Computed values

Compound	Symmetry	Theory	Remark	Electron effective mass [m0]
CaGeIn₄O₈	#160	TM	-	1.56
Cs2SI2Cl2Br2	Fmmm	r2SCAN+D3(BJ)-ATM	doubtful	0.23
Ca₄ZnCuO₆	#12	AM05	doubtful: the gap is so narrow that the bands may be inverted	1.70
Ca₂SrBr₆	#189	LAK	-	0.58
ZnTlAlS4	I-4	r2SCAN	-	0.29
YTi₂TaO₈	#119	HSE06	-	1.08
CsMgZn₃P₃	#25	r2SCAN	-	0.26
ScInN₂	#166	mTASK	-	0.72
CaCd2ZnTe4	R3m	SCAN+rVV10	-	0.11
In₃AlS₆	#8	r2SCAN+D4	-	0.58
LiNaMoSe4	I-4	r2SCAN+D3(BJ)	doubtful: it relaxed to a cell whose proportions differ from the given one's by over 8%	1.22
ScSbO₄	#14	r2SCAN	-	0.48
RbNa2TaSe4	I-42m	r2SCAN	-	1.04
CdMg4S2Te3	Cm	r2SCAN+rVV10	-	0.22
MgCu₂SiS₃Se	#8	PBEsol+U	-	0.24
MgBeZn₄S₆	#156	PBEsol	-	0.20
Mg₂CdZnSe₄	#160	MS0	-	0.16
GeSe₂O₈	#12	LDA	-	0.54
Mg4ZnO5	R-3m	MS0	-	0.40
Al2Ga2TeSe2S	Pm	HSE06+D3(BJ)	doubtful	0.36
MgZnSe₂	#33	LDA	-	0.14
Rb₄SSe	#123	MS-B86bl	-	0.37
Sr3CaCl8	I4/mmm	r2SCAN	doubtful	0.70
Ba2GeI6	R-3m	r2SCAN+D3(BJ)	-	0.47
Ba2CaPbSe4	P2/m	r2SCAN	doubtful	0.46
AuCuGa₂Se₄	#82	r2SCAN+D3(BJ)	doubtful: the gap is so narrow that the bands may be inverted	0.04
In2Al2PSb3	P3m1	HSE06	doubtful: the gap is so narrow that the bands may be inverted	0.08
Li₂CuRh₃S₆	#148	PBEsol	-	0.32
Li₂InGaSe₄	#121	LDA	-	0.15
Cd5HgTe6	P3m1	LDA	-	0.03
Rb₂PdSeS	#12	HSE06	doubtful	0.65
MgCdZn₃O₅	#44	HSE06	-	0.27